Calculated properties

With r2SCAN+rVV10, we obtain for a shorted capacitor of tetragonal (P4mm) BaTiO3 (001) between Al(001) electrodes (16 cation planes thick, ending in TiO2 below and BaO above, fcc Al strained to fit the film, abrupt single-domain model, polarized away from the top interface) (remark: not checked against measurements; an electrode reconstructed; carriers spilled into the film in r2SCAN+rVV10, so barriers and fields reflect a pinned band edge, not the interface) an out-of-plane zero-field polarization of the structure in the film's middle of 28.7 μC/cm² and an electric displacement field in the film's middle of 29.1 μC/cm².
With ωB97M-V//ωB97X-D3(BJ), we obtain for the removal of one fluorine atom from an isolated PbOF molecule to leave PbO (remark: not checked against measurements; unsure, as CCSD(T) disagrees) a bond dissociation energy at 0 K of 2.95 eV.
With HSE06, we obtain for the point defect $\mathrm{N_{O}}$ in anatase O$_{2}$Ti (charge 0, spin 1/2, about C2v symmetry, nucleus: O with 3 Ti at 1.93 to 1.99 Å, 2.75 Å from the atom with the most spin, mean of 4 alike) (remark: this charge is never the stable one) an isotropic ¹⁷O hyperfine coupling a of -10.2 MHz, an axial ¹⁷O hyperfine coupling b (A∥ = a + 2b) of -5.78 MHz, a quadrupole coupling eQVzz/h of ¹⁷O of -1.03 MHz, a field-gradient asymmetry η of 0.67, a net spin on the atom (in its Voronoi cell) of 0.035 electrons and a net s spin on the atom (in its PAW sphere) of 0.001 electrons.
With DD-RSH-CAM, we obtain for the point defect $\mathrm{Sb_{Sc}}$ in bixbyite O$_{3}$Sc$_{2}$ (lattice site of multiplicity 8 and Wyckoff letter a, bonded to 6 O, bond lengths averaging 2.12 Å) a distance from the Sb atom to its nearest neighbour, O (charge +2) of 1.98 Å, a displacement of the Sb atom from the lattice site (charge +2) of 0.00 Å, a distance from the Sb atom to its nearest neighbour, O (charge 0) of 2.09 Å and a displacement of the Sb atom from the lattice site (charge 0) of 0.14 Å.